Crystal & System & Method & Remark & Core-level Zr 3d5/2 binding energy (from the vacuum level of the adsorbate-free surface, calibrated to one measured line) [eV] \\
\hline
bare monoclinic ZrO2(-111) & surface Zr atom (bonded to 6 O, and to O of the adsorbate; 1.3 Å below the adsorbate-free surface's top heavy atom; one of 3 alike) beside intact adsorbed Si(OEt)4, coverage 0.75 per nm² & HSE06 ΔSCF on r2SCAN+rVV10 geometries & its lab check passed, but had no case like this; its calibration, in a metal, may not carry over; less sure for a transition metal in a compound & 186.96 \\